Simulation summary

Crystal, Symmetry, Case, Functional, Remark, Result
aluminum, No. 225, "90° Lomer dislocation, Burgers vector 1/2⟨110⟩, line along ⟨110⟩, glide plane (001), core structure: spread on (001), dipole array with cores 42 Å apart", r2SCAN on PBEsol geometries, not checked against measurements, "total dislocation energy per unit length, core plus elastic 0.935 eV/Å"
"Si nitride Si-N bond cleavage by OH⁻ (Si(NH2)2(OH)-N(SiH3)2 cluster, aqueous phase)", -, "microsolvated by 3 extra waters, 1 mol/L etchant, associative route, not the most favorable path found", DLPNO-CCSD(T)/CBS//B3LYP-D4 plus ωB97M-V/SMD solvation, this method missed its lab check; ωB97M-V's Si-N barriers are far below those from measured etch rates, ΔG‡ at 25 °C (maximum rise in G from the reactants or any prior minimum) 68.4 kJ mol⁻¹
pristine Mo(110), -, "surface Mo atom (bonded to 10 Mo, and to O of the adsorbate; level with the adsorbate-free surface's top heavy atom; one of 2 alike) beside intact adsorbed AlMe2(OiPr), coverage 0.89 × 10¹⁴ cm⁻²", r2SCAN+rVV10, "at best metastable, as a reacted form is lower", Mo-Mo bond length (min) 2.67 Å; d_max(Mo–Mo) 3.24 Å; d(Mo–O_ads) 2.22 Å
Si, Fd-3m, "cleavage on the (100) plane, cut between atomic planes 1.36 Å apart", r2SCAN+rVV10 on r2SCAN geometries, not checked against measurements, work of cleavage into two relaxed (1×1) surfaces 4.94 J/m²; unrelaxed work of separation (both surfaces combined) 5.12 J/m²; maximum traction under rigid separation (estimated at the r2SCAN peak-traction opening) 34.1 GPa
amorphous InGaZnO4 of low density (5.53 g/cm³), -, "In atom (bonded to 6 O; 3.59 Å from the defect) at an O vacancy holding two H (charge +2; as one H on metal and a hydroxyl; the missing O was bonded to 1 In, 1 Ga and 1 Zn; nearest metals Zn at 1.9 Å, In at 2.1 Å, Ga at 2.7 Å, Zn at 3.4 Å and Zn at 3.4 Å)", DFT (r2SCAN), "such values missed their lab check, which had only other elements; a learned potential made the glass", ¹¹⁵In NQCC (C_Q) -217 MHz; ηQ 0.67
"Si0.5Ge0.5(100)-(2×1), with one H on each dimer atom", -, "In atom (in CH3In; bonded to C, and to 2 Ge of the surface) of reacted InMe3 (split into CH3In (on Ge) and 2 × CH3 (on Si)), coverage 0.82 per nm²", r2SCAN+rVV10, one random arrangement of the alloy; other products may be lower, indium–carbon bond length 2.18 Å; r(In_ads–Ge_surf) 2.73 Å; z coordinate relative to the highest non-hydrogen atom of the slab without adsorbate 1.5 Å
gaseous SiMe3(NC4H8), -, name: trimethyl(pyrrolidino)silane, B2GP-PLYP-D3(BJ)//ωB97X-D3(BJ), not checked against measurements, vertical ionization potential 7.97 eV; IE_ad 7.26 eV
first transition state in the aqueous oxidation of the Si-Si bond of SiH2(OH)-SiH2CH3 (a cluster model of carbon-doped silicon) by HO2⁻, -, "3 further explicit waters, etchant at 1 mol/L, multistep oxidation; at this point: Si-O forms", ωB97M-V/SMD//B3LYP-D4, -, WBI(Si–Si_leaving) 0.95; charge of the central Si in Knizia's intrinsic atomic orbital scheme 0.84 e; intrinsic atomic orbital (IAO) charge of the departing silicon 0.58 e; bond order (Wiberg) of the nascent Si–O bond 0.20